Q: What does r2SCAN on HSE06 geometries give for C on O's site next to interstitial H in alpha-quartz SiO2 (P3221) (charge 0, spin 1/2, about C1 symmetry, nucleus: O with 2 Si at 1.60 to 1.62 Å, 2.75 Å from the atom with the most spin) (remark: in a test radical the isotropic part was over 25% off the all-electron value)?
A: The ¹⁷O Fermi contact term is -12.3 MHz and the anisotropic ¹⁷O hyperfine coupling constant b (A∥ = a + 2b) is -3.70 MHz.

Q: What does r2SCAN on HSE06 geometries give for a complex of a Si-on-Hf substitution and an O self-interstitial in monoclinic HfO₂ (charge -1, spin 1/2, about C1 symmetry, nucleus: O with 3 Hf at 2.09 to 2.15 Å, 4.45 Å from the atom with the most spin) (remark: this charge is never the stable one; in a test radical the isotropic part was over 25% off the all-electron value)?
A: The ¹⁷O Fermi contact term is -8.41 MHz and the anisotropic ¹⁷O hyperfine coupling constant b (A∥ = a + 2b) is -3.08 MHz.